Calculated properties

| compound | symmetry | case | functional | remark | result |
|---|---|---|---|---|---|
| MnFePtNi | Cmmm | pressure: 1.5 GPa | LDA | - | maximum first-shell bond length around manganese 2.103 Å; dilatation ΔV/V -0.601 % |
| CdMnTe2 | Cm | uniaxial [100] strain of +3% | PBEsol | - | maximum first-shell bond length around manganese 2.709 Å; mean ε_trans -1.024 % |
| MnFe4Co3 | Pm | uniaxial [001] strain of -1.5% | PBEsol | - | maximum first-shell bond length around manganese 2.448 Å; mean ε_trans 0.336 % |
| Mn4GaAlB4 | Cmmm | +1% (010) biaxial strain | PBEsol | - | maximum first-shell bond length around manganese 2.156 Å; strain perpendicular to the (010) plane -1.032 % |
| MnSiO4 | Cmmm | +1% biaxial strain in the (001) plane | PBE | - | maximum first-shell bond length around manganese 1.964 Å; strain perpendicular to the (001) plane -0.558 % |
| MnRuP2 | P21/m | -1.5% (100) biaxial strain | PBEsol | - | maximum first-shell bond length around manganese 2.335 Å; strain perpendicular to the (100) plane 1.179 % |
| MnFe3 | Pmm2 | -1.6% (010) biaxial strain | PBEsol | - | maximum first-shell bond length around manganese 2.413 Å; strain perpendicular to the (010) plane 0.768 % |
| Na2MnCl4 | Pbam | uniaxial [001] strain of -1.5% | PBE | - | maximum first-shell bond length around manganese 2.587 Å; mean ε_trans 0.464 % |
| ZrVMn | Imma | +0.75% uniaxial strain along [010] | PBE | - | maximum first-shell bond length around manganese 2.528 Å; mean ε_trans -0.254 % |
| MnFeCoNi5 | Pmm2 | +1% (001) biaxial strain | PBEsol | - | maximum first-shell bond length around manganese 2.503 Å; strain perpendicular to the (001) plane -1.203 % |
| MnFe2CoNi8 | C2/m | +2% uniaxial strain along [100] | PBE | - | maximum first-shell bond length around manganese 2.548 Å; mean ε_trans -0.502 % |
| MnFe6Pt | Cmmm | pressure: 1.5 GPa | PBE | - | maximum first-shell bond length around manganese 2.495 Å; dilatation ΔV/V -0.921 % |
| MnNi2Cu | Cmmm | +1% uniaxial strain along [100] | LDA | - | maximum first-shell bond length around manganese 2.514 Å; mean ε_trans -0.311 % |
| MnFe2 | C2/m | -0.75% uniaxial strain along [100] | PBEsol | doubtful | maximum first-shell bond length around manganese 2.452 Å; mean ε_trans 0.165 % |
| MnFe2Co8Ni | Cmm2 | - | PBE | - | maximum first-shell bond length around manganese 2.574 Å |
| MgMnOS | Cm | uniaxial [100] strain of +1.2% | PBE | - | maximum first-shell bond length around manganese 2.417 Å; mean ε_trans -0.276 % |
| MnCo2Ni | Pmma | uniaxial [010] strain of +2% | PBE | - | maximum first-shell bond length around manganese 2.529 Å; mean ε_trans -0.515 % |
| MnFeNi2 | Cmmm | - | PBEsol | - | maximum first-shell bond length around manganese 2.488 Å |
| Ta2VMn | P2/m | -1% (001) biaxial strain | PBE | - | maximum first-shell bond length around manganese 3.192 Å; strain perpendicular to the (001) plane 1.164 % |
| thortveitite-type manganese pyrophosphate | - | -1% (100) biaxial strain | LDA | - | maximum first-shell bond length around manganese 2.243 Å; strain perpendicular to the (100) plane 0.837 % |
| Mn2AlSb | P21 | -1.6% (100) biaxial strain | PBE | - | maximum first-shell bond length around manganese 3.083 Å; strain perpendicular to the (100) plane 1.339 % |
| WMn | Cmmm | - | PBE | - | maximum first-shell bond length around manganese 3.138 Å |
| Mn2FeCo3Ni6 | Pmm2 | - | PBE | - | maximum first-shell bond length around manganese 2.545 Å |
| MnZnAl4Te8 | C2 | +1% (001) biaxial strain | PBEsol | - | maximum first-shell bond length around manganese 2.681 Å; strain perpendicular to the (001) plane -0.889 % |
| NiMn | Amm2 | pressure: 10 GPa | PBEsol | - | maximum first-shell bond length around manganese 2.457 Å; dilatation ΔV/V -4.790 % |
| MnFe2Ni3 | Pmma | -1.5% uniaxial strain along [001] | PBE | - | maximum first-shell bond length around manganese 2.571 Å; mean ε_trans 1.534 % |
| MnAlO3 | P-1 | +1.2% (001) biaxial strain | PBE | - | maximum first-shell bond length around manganese 2.215 Å; strain perpendicular to the (001) plane -0.799 % |
| SrMn2O4 | C2/c | uniaxial [100] strain of +0.5% | PBE | - | maximum first-shell bond length around manganese 1.902 Å; mean ε_trans -0.183 % |
| PrMnCo | Ima2 | +2.4% (001) biaxial strain | PBE | - | maximum first-shell bond length around manganese 2.615 Å; strain perpendicular to the (001) plane -3.990 % |
| MnFe2Ni9 | Cmmm | - | PBEsol | - | maximum first-shell bond length around manganese 2.495 Å |
| Mn4Se3Te | Pmm2 | - | PBE | - | maximum first-shell bond length around manganese 3.237 Å |
| Mn2Ni4ZnGe | C2/m | uniaxial [001] strain of -2.4% | PBEsol | - | maximum first-shell bond length around manganese 2.617 Å; mean ε_trans 0.981 % |